Calculated properties

amorphous SiO2 of ordinary density, built by bond switching, one Kr atom
functional: transition-state theory on rev-vdW-DF2 on r2SCAN+rVV10 geometries
remark: the same calculation in r2SCAN+rVV10 missed its lab check on average over such films; the glass is a bond-switching model; uncertain by an order of magnitude or more; this model of silica is too open, and so too permeable
base-10 logarithm of the dilute-gas permeability P in mol/(m s Pa) at 25 °C, median across 5 cells: -41.4
base-10 logarithm of the dilute-gas permeability P in mol/(m s Pa) at 200 °C, median across 5 cells: -31.4
base-10 logarithm of the dilute-gas permeability P in mol/(m s Pa) at 400 °C, median across 5 cells: -26.4
base-10 logarithm of the dilute-gas permeability P in mol/(m s Pa) at 900 °C, median across 5 cells: -21.3

amorphous carbon-doped silicon oxide (SiCOH) with a methyl/Si molar ratio of two thirds (represented by Si₂₇C₁₈O₄₅H₅₄), one CO molecule, at one supercell's bottleneck, with a closest O–H contact of 2.39 Å and its centre 1.38 Å from the nearest atom of the empty host
functional: transition-state theory on r2SCAN+rVV10
remark: not checked against measurements; the glass is a bond-switching model; one of the path's saddles is unconfirmed, so the barrier may be too low; uncertain by an order of magnitude or more; a real film may be far more permeable
common logarithm of that cell's permeation coefficient in mol/(m s Pa) for a dilute gas at 25 °C: -18.7
common logarithm of that cell's permeation coefficient in mol/(m s Pa) for a dilute gas at 200 °C: -17.1
common logarithm of that cell's permeation coefficient in mol/(m s Pa) for a dilute gas at 400 °C: -16.2

sp²-bonded amorphous BN, one Ar atom, diffusion bottleneck in one simulation cell, ring of 8 B + 8 N, center 2.03 Å from the nearest unperturbed host atom, closest contact d(Ar–B) = 2.45 Å
functional: transition-state theory on r2SCAN+rVV10
remark: not checked against measurements; the glass is a bond-switching model; uncertain by an order of magnitude or more; a real film may be far more permeable
common logarithm of that cell's permeation coefficient in mol/(m s Pa) for a dilute gas at 25 °C: -48.3
common logarithm of that cell's permeation coefficient in mol/(m s Pa) for a dilute gas at 200 °C: -35.7
common logarithm of that cell's permeation coefficient in mol/(m s Pa) for a dilute gas at 400 °C: -29.3

organosilicate glass (SiCOH) with CH2 as a quarter of its bridges (modelled as Si32C16O48H32), one Xe atom
functional: transition-state theory on r2SCAN on r2SCAN+rVV10 geometries
remark: not checked against measurements; the glass is a bond-switching model; may hold only below about 10^4 Pa; uncertain by an order of magnitude or more; a real film may be far more permeable
base-10 logarithm of the dilute-gas permeability P in mol/(m s Pa) at 25 °C, median across 5 cells: -45.0

a-SiO₂ with OH:Si = 1:6 (Si₃₆O₇₅H₆ cell), one CH4 molecule
functional: transition-state theory on r2SCAN on r2SCAN+rVV10 geometries
remark: not checked against measurements; the glass is a bond-switching model; uncertain by an order of magnitude or more; a real film may be far more permeable; in some cells counted from a lower form of the glass, or a lower path may be missing
base-10 logarithm of the dilute-gas permeability P in mol/(m s Pa) at 25 °C, median across 5 cells: -35.5
base-10 logarithm of the dilute-gas permeability P in mol/(m s Pa) at 200 °C, median across 5 cells: -27.8
base-10 logarithm of the dilute-gas permeability P in mol/(m s Pa) at 400 °C, median across 5 cells: -23.8

H-free amorphous silicon oxycarbide with 9 at.% C (Si₄₂C₁₀O₆₄ model), one triplet O2 molecule
functional: transition-state theory on r2SCAN+rVV10
remark: not checked against measurements; the glass is a bond-switching model; the search can miss sites where the gas takes an electron or reacts; uncertain by an order of magnitude or more; a real film may be far more permeable; in some cells the barrier is only a lower bound for its path
base-10 logarithm of the dilute-gas permeability P in mol/(m s Pa) at 25 °C, median across 5 cells: -21.1
base-10 logarithm of the dilute-gas permeability P in mol/(m s Pa) at 200 °C, median across 5 cells: -18.9
base-10 logarithm of the dilute-gas permeability P in mol/(m s Pa) at 400 °C, median across 5 cells: -17.7
base-10 logarithm of the dilute-gas permeability P in mol/(m s Pa) at 900 °C, median across 5 cells: -16.3

borophosphosilicate glass with three B and two P to 14 Si (modelled as Si28B6P4O75), one NH3 molecule, at one cell's bottleneck, in a ring of 7 Si, 1 B, 1 P and 9 O atoms, centred 2.09 Å from the nearest atom of the undisturbed glass, closest contact H to O 2.24 Å
functional: transition-state theory on r2SCAN+rVV10
remark: not checked against measurements; the glass is a bond-switching model; a lower path may be missing; uncertain by an order of magnitude or more; a real film may be far more permeable
common logarithm of that cell's permeation coefficient in mol/(m s Pa) for a dilute gas at 200 °C: -20.3
common logarithm of that cell's permeation coefficient in mol/(m s Pa) for a dilute gas at 400 °C: -18.8
common logarithm of that cell's permeation coefficient in mol/(m s Pa) for a dilute gas at 900 °C: -17.1

organosilicate glass (SiCOH) with one methyl group to three Si (modelled as Si30C10O55H30), one He atom
functional: transition-state theory on PBE0-D3(BJ) on r2SCAN+rVV10 geometries
remark: not checked against measurements; the glass is a bond-switching model; uncertain by an order of magnitude or more; a real film may be far more permeable; in some cells the top is approximate, as no saddle converged, or what the saddle joins is unconfirmed
base-10 logarithm of the dilute-gas permeability P in mol/(m s Pa) at 25 °C, median across 5 cells: -14.9
base-10 logarithm of the dilute-gas permeability P in mol/(m s Pa) at 200 °C, median across 5 cells: -14.1
base-10 logarithm of the dilute-gas permeability P in mol/(m s Pa) at 400 °C, median across 5 cells: -13.6

hydrogenated amorphous silicon carbide (a-SiC:H, 42 at.% H, Si₄₀C₄₄H₆₀ cell), one H2O molecule, single-cell bottleneck, ring: 9 Si + 9 C, centre to nearest atom of unperturbed glass: 1.53 Å, shortest contact: H–H 1.79 Å
functional: transition-state theory on r2SCAN+rVV10
remark: not checked against measurements; the glass is a bond-switching model; may hold only below about 10^5 Pa; uncertain by an order of magnitude or more; a real film may be far more permeable
common logarithm of that cell's permeation coefficient in mol/(m s Pa) for a dilute gas at 25 °C: -33.1

amorphous SiBCN network in which 8% of the atoms are hydrogen (simulation cell Si₂₈B₂₄N₅₄C₈H₁₀), one CH4 molecule, bottleneck of a single cell, ring of 7 Si + 2 B + 9 N, center 1.58 Å from nearest unperturbed host atom, min. contact H–H 1.57 Å
functional: transition-state theory on r2SCAN+rVV10
remark: not checked against measurements; the glass is a bond-switching model; for the intact gas, which may also react with the glass; uncertain by an order of magnitude or more; a real film may be far more permeable
common logarithm of that cell's permeation coefficient in mol/(m s Pa) for a dilute gas at 200 °C: -24.2
common logarithm of that cell's permeation coefficient in mol/(m s Pa) for a dilute gas at 400 °C: -21.5

non-crystalline SiCN hydrogenated to 39 at.% H (cell formula Si₃₆N₂₂C₂₈H₅₄), one N2 molecule
functional: transition-state theory on r2SCAN on r2SCAN+rVV10 geometries
remark: not checked against measurements; the glass is a bond-switching model; uncertain by an order of magnitude or more; a real film may be far more permeable; in some cells the top is approximate, as no saddle converged, or a lower path may be missing
base-10 logarithm of the dilute-gas permeability P in mol/(m s Pa) at 25 °C, median across 5 cells: -27.6
base-10 logarithm of the dilute-gas permeability P in mol/(m s Pa) at 200 °C, median across 5 cells: -22.9
base-10 logarithm of the dilute-gas permeability P in mol/(m s Pa) at 400 °C, median across 5 cells: -20.5